DFT results

LiGdOS (space group P4/nmm), +1% biaxial strain in the (001) plane, other dimensions held
functional: MACE-MPA-0 (machine-learned potential)
energy relative to the unstrained cell: 2.031 meV/atom
mean in-plane stress, positive in tension: 1.930 GPa

Mg3O4Zn (space group #65), (001)-plane biaxial strain: +2.4%
functional: rigid-ion Morse (force field)
energy relative to the unstrained cell: 11.28 meV/atom
mean in-plane stress, positive in tension: 7.738 GPa

Sr3FeWO7 (space group I4mm), +1.8% shear strain between [001] and [110]
functional: SevenNet-l3i5 (machine-learned potential)
energy relative to the unstrained cell: 0.717 meV/atom
shear stress: 0.894 GPa

zirconium carbide (space group #186), ε_biax = -3% in the (0001) plane, all other strains zero
functional: PET-MAD-S 1.6 (machine-learned potential)
energy relative to the unstrained cell: 33.90 meV/atom
mean in-plane stress, positive in tension: -11.68 GPa

rock-salt cesium chloride, +2% uniaxial strain parallel to [110]
functional: RPBE
energy relative to the unstrained cell: 0.604 meV/atom
uniaxial stress, positive in tension: 0.233 GPa

Al5Mo (space group #182), -2% uniaxial strain parallel to [0001]
functional: EAM (force field)
energy relative to the unstrained cell: 1.709 meV/atom
uniaxial stress, positive in tension: -1.649 GPa

silver plumbite (space group #15), -2% uniaxial strain parallel to [100]
functional: WC
energy relative to the unstrained cell: 0.745 meV/atom
uniaxial stress, positive in tension: -0.686 GPa

Mo2Se3Te (space group #156), -1.5% uniaxial strain parallel to [11-20]
functional: MACE-MPA-0+D3(BJ) (machine-learned potential)
energy relative to the unstrained cell: 2.120 meV/atom
uniaxial stress, positive in tension: -2.169 GPa

O6RuTiV2 (space group #146), (0001)-plane biaxial strain: +0.5%
functional: MACE-MPA-0 (machine-learned potential)
energy relative to the unstrained cell: 0.386 meV/atom
mean in-plane stress, positive in tension: 1.166 GPa

InLa3 (space group #194), ε_biax = -3.6% in the (10-10) plane, all other strains zero
functional: PET-OMat-S (machine-learned potential)
energy relative to the unstrained cell: 23.45 meV/atom
mean in-plane stress, positive in tension: -3.500 GPa

WMoSe2Te2 (space group P-6m2), -1.2% biaxial strain in the (0001) plane
functional: PBEsol0
remark: doubtful: it includes the strain energy of another functional's geometry
energy relative to the unstrained cell: 0.012 meV/atom

CuPt-ordered AlAs2Ga (space group #160), (0001)-plane biaxial strain: -1%
functional: GFN1-xTB (tight binding)
energy relative to the unstrained cell: 1.867 meV/atom
mean in-plane stress, positive in tension: -1.325 GPa

Ba2LaNbO6 (space group #12), (010)-plane biaxial strain: -0.75%
functional: r2SCAN
energy relative to the unstrained cell: 1.479 meV/atom
mean in-plane stress, positive in tension: -1.773 GPa

Ba2O6SnZr (space group #123), (001)-plane biaxial strain: -2.4%
functional: rigid-ion Morse (force field)
energy relative to the unstrained cell: 20.65 meV/atom
mean in-plane stress, positive in tension: -10.10 GPa

wurtzite indium arsenide, shear strain of +0.75% between the [1-100] and [11-20] directions
functional: LDA
energy relative to the unstrained cell: 0.099 meV/atom
shear stress: 0.181 GPa

NbO5Ta (space group #31), +3% uniaxial strain parallel to [001]
functional: PET-MAD-S 1.6 (machine-learned potential)
energy relative to the unstrained cell: 7.943 meV/atom
uniaxial stress, positive in tension: 6.011 GPa

CoFe2Ni (space group #47), (001)-plane biaxial strain: +1%
functional: EAM (force field)
energy relative to the unstrained cell: 1.966 meV/atom
mean in-plane stress, positive in tension: 2.725 GPa

rubidium tetrafluoroferrate(III) (space group #123), (001)-plane biaxial strain: +2%
functional: PET-OMat-S (machine-learned potential)
energy relative to the unstrained cell: 5.506 meV/atom
mean in-plane stress, positive in tension: 2.485 GPa

GeSi3 (space group #187), ε_biax = +1.5% in the (11-20) plane, all other strains zero
functional: PBEsol
energy relative to the unstrained cell: 6.219 meV/atom
mean in-plane stress, positive in tension: 3.127 GPa

GeSn (space group #119), +3.6% uniaxial strain parallel to [110]
functional: PBEsol
remark: doubtful
energy relative to the unstrained cell: 9.307 meV/atom

baddeleyite-type titanium dioxide, (100)-plane biaxial strain: +2%
functional: rSCAN
remark: doubtful: it includes the strain energy of another functional's geometry
energy relative to the unstrained cell: 6.318 meV/atom

ilmenite lithium niobate, (0001)-plane biaxial strain: +2.4%
functional: r2SCAN+D3(BJ)
energy relative to the unstrained cell: 12.63 meV/atom
mean in-plane stress, positive in tension: 7.499 GPa

CdSe2Zn (space group #156), (0001)-plane biaxial strain: +2.4%
functional: Stillinger-Weber (force field)
energy relative to the unstrained cell: 11.14 meV/atom
mean in-plane stress, positive in tension: 2.920 GPa

Pt3S4Se2 (space group P-3m1), +3% biaxial strain in the (0001) plane
functional: rVV10
energy relative to the unstrained cell: 19.16 meV/atom
mean in-plane stress, positive in tension: 5.093 GPa

ScTaCl8 (space group P2), +6.75% shear strain between [010] and [100]
functional: PET-MAD-S 1.6+D3(BJ) (machine-learned potential)
energy relative to the unstrained cell: 4.399 meV/atom
shear stress: 0.808 GPa

LaMg2Ni9 (space group #166), (0001)-plane biaxial strain: -1%
functional: PET-OMat-S (machine-learned potential)
energy relative to the unstrained cell: 2.053 meV/atom
mean in-plane stress, positive in tension: -2.452 GPa

NbO8Sc2Ta (space group #3), +2.4% uniaxial strain parallel to [100]
functional: PBEsol
energy relative to the unstrained cell: 3.185 meV/atom
uniaxial stress, positive in tension: 3.900 GPa

AlIn3O6 (space group #146), ε_biax = -2.4% in the (11-20) plane, all other strains zero
functional: PBE
remark: doubtful
energy relative to the unstrained cell: 17.25 meV/atom

33R-silicon carbide, +0.8% uniaxial strain parallel to [0001]
functional: Tersoff (force field)
energy relative to the unstrained cell: 1.109 meV/atom
uniaxial stress, positive in tension: 4.386 GPa

As2Ga3P (space group #186), (10-10)-plane biaxial strain: +0.8%
functional: PET-MAD-S 1.6 (machine-learned potential)
energy relative to the unstrained cell: 1.424 meV/atom
mean in-plane stress, positive in tension: 1.228 GPa

CFe4SnTi2 (space group #123), (100)-plane biaxial strain: -3.6%
functional: PET-OMat-S (machine-learned potential)
energy relative to the unstrained cell: 34.01 meV/atom
mean in-plane stress, positive in tension: -14.09 GPa

CdS4Zn3 (space group #156), under uniaxial strain of +2.4% in the [1-100] direction, other dimensions fixed
functional: Stillinger-Weber (force field)
energy relative to the unstrained cell: 5.064 meV/atom
uniaxial stress, positive in tension: 3.259 GPa